Simulation summary

[DFT (r2SCAN)] Ge on Ga's site with added H near the interface of Al2O3 on GaN(0001), 3.5 Å into the GaN from interface 1, the Ga face, (0001), of GaN against Al2O3 (remark: one site in one model; a metastable level in HSE06; the same calculation in HSE06 missed its lab check): transition level above valence band of GaN (+1/0) = 1.04 eV
[hybrid DFT (HSE06)] Ga_Si defect near the interface of Si3N4 with the polar faces of GaN, a-Si3N4/GaN(0001) Ga-face, interface 1, 1.7 Å into the a-Si3N4, site bonded to 4 N (remark: one site in one model; the glass itself may hold the carrier; this method missed its lab check): transition level above valence band of GaN (0/-1) = 0.81 eV, transition level below conduction band of GaN (0/-1) = 2.40 eV, transition level above valence band of amorphous Si3N4 (0/-1) = 0.33 eV, transition level below conduction band of amorphous Si3N4 (0/-1) = 4.11 eV
[HISS] O vacancy with added H near the interface of SiO2 on the polar faces of GaN, depth 1.4 Å in a-SiO2 from interface 2 with the N face (000-1) of GaN (remark: one site in one model; a metastable level in HSE06; the passivant doesn't stay bonded at the defect; a nearby site is lower; a lower state of another sort isn't counted; the same calculation in HSE06 missed its lab check): transition level above valence band of GaN (+2/+1) = 1.21 eV